Within optB88-vdW//rev-vdW-DF2, H$_2$ on Ir(111) with 2.5 Me-amd nm⁻² preadsorbed (1.61 nm² cell, Me-amd: N,N'-dimethylacetamidinate) (remark: the same calculation in rev-vdW-DF2 missed its lab check on clean surfaces; the clean surface's cell may differ in width) is found to have a ΔE$_{ads}$ relative to the clean surface (positive = weaker adsorption) of -0.07 eV. atomic H adsorbed on Ru(10-15) precovered with 1.2 cymene per nm² (1.69 nm² cell, cymene: p-cymene) was studied in RPBE//rev-vdW-DF2 (remark: the same calculation in rev-vdW-DF2 missed its lab check on clean surfaces; the clean surface's cell may differ in width), where its ΔE$_{ads}$ relative to the clean surface (positive = weaker adsorption) equals -0.21 eV. Within rev-vdW-DF2, Rh(acac)(CO)$_2$ on Rh(111) pre-covered with 11.4 Al atoms per nm² (1.57 nm² cell, acac: acetylacetonate) (remark: this method missed its lab check on clean surfaces; the surface itself rearranges; a bond is so stretched that an adsorbate may be little more than its pieces; it may split as it lands; the layer has a lower arrangement that the search missed; the search may have missed a lower arrangement of the layer; it binds differently on the clean surface) is found to have a ΔE$_{ads}$ relative to the clean surface (positive = weaker adsorption) of -0.88 eV. Within rev-vdW-DF2, Mo((CH3)3CN)2(N(CH3)2)2 adsorbed on Mo(321) precovered with 9.0 NH per nm² (surface cell area 1.67 nm²) (remark: this method missed its lab check on clean surfaces; the layer rearranges into a higher form than its reference, and a lower one may exist; it may split as it lands; an adsorbed state may be short-lived; the search may have missed a lower arrangement of the layer) is found to have a ΔE$_{ads}$ relative to the clean surface (positive = weaker adsorption) of 2.54 eV.